{"formula": "6-cation-layer free-standing (0001) slab of hexagonal wurtzite GaN (P63mc)", "case": "(2×2) cell, OH⁻(ads) on the (+) face, H⁺(ads) on the (−) face, 2 of each per 35 Å²", "xc": "r2SCAN+rVV10", "remark": "not checked against measurements", "change from the bulk in the spacing between cation layers 1 and 2 (counted from the polarization's positive face) [%]": 3.8, "change from the bulk in the spacing between cation layers 2 and 3 (counted from the polarization's positive face) [%]": -0.8, "change from the bulk in the spacing between cation layers 3 and 4 (counted from the polarization's positive face) [%]": -0.6, "change from the bulk in the spacing between cation layers 4 and 5 (counted from the polarization's positive face) [%]": -0.6, "change from the bulk in the spacing between cation layers 5 and 6 (counted from the polarization's positive face) [%]": -0.5}
{"formula": "isolated slab with 8 metal-atom layers built from bulk P42/nmc Hf0.5Zr0.5O2 in the (100) orientation", "case": "Miller indices referred to a 3.6 × 3.6 × 5.2 Å cell, alternating Hf and Zr planes, 5 H2O adsorbed per 37 Å² cell on each surface", "xc": "r2SCAN+rVV10", "remark": "not checked against measurements; it may have no barrier to the lower form; only metastable", "change from the bulk in the spacing between cation layers 1 and 2 (counted from the surface, mean of both faces) [%]": -6.2, "change from the bulk in the spacing between cation layers 2 and 3 (counted from the surface, mean of both faces) [%]": 3.5, "change from the bulk in the spacing between cation layers 3 and 4 (counted from the surface, mean of both faces) [%]": -2.1, "change from the bulk in the spacing between cation layers 4 and 5 (counted from the surface, mean of both faces) [%]": 2.3}